Simulation summary

Mn2AlB2 MAB phase [Cmmm], N substituting for B, 1 in 10 | HSE06 (remark: doubtful: it relaxed to a cell whose proportions differ from the given one's by over 8%) | near-Fermi-level density of states (DOS, window half-width ≈ 0.4 eV): 0.226 states/eV per atom | spin polarization P close to the Fermi level: -2.72 % | net spin magnetisation per cell: 35.59 μ_B | maximum atom-resolved spin moment: 3.749 μ_B
RbSe2V [Fddd], neutral Va_Se, 32-atom cell | PBEsol | near-Fermi-level density of states (DOS, window half-width ≈ 0.4 eV): 0.584 states/eV per atom | spin polarization P close to the Fermi level: 3.63 % | net spin magnetisation per cell: 7.074 μ_B | maximum atom-resolved spin moment: 1.731 μ_B
Al6CoRh3Ru2 [I4/mmm], neutral Ru_Al (next to 2 Co, 4 Rh and 2 Ru), 24-atom cell | r²SCAN | near-Fermi-level density of states (DOS, window half-width ≈ 0.4 eV): 0.312 states/eV per atom | spin polarization P close to the Fermi level: 8.89 % | maximum atom-resolved spin moment: 1.524 μ_B
Al5Pt [I4/mcm] | PBEsol | near-Fermi-level density of states (DOS, window half-width ≈ 0.4 eV): 0.244 states/eV per atom
Au2Cu2PdZn2 [C2/m] | HSE12s | near-Fermi-level density of states (DOS, window half-width ≈ 0.4 eV): 0.241 states/eV per atom
CoNiB [Fdd2], Fe substituting for Co, 1 in 8 | HSE06 | near-Fermi-level density of states (DOS, window half-width ≈ 0.4 eV): 0.237 states/eV per atom | spin polarization P close to the Fermi level: 13.17 % | net spin magnetisation per cell: 9.008 μ_B | maximum atom-resolved spin moment: 2.865 μ_B
C2N3Sc8 [C2/m], P_C, 1 in 4 | LDA | near-Fermi-level density of states (DOS, window half-width ≈ 0.4 eV): 0.590 states/eV per atom
ScZrBi [I4/mmm], Nb substituting for Zr, 1 in 10 | HSE06 | near-Fermi-level density of states (DOS, window half-width ≈ 0.4 eV): 0.742 states/eV per atom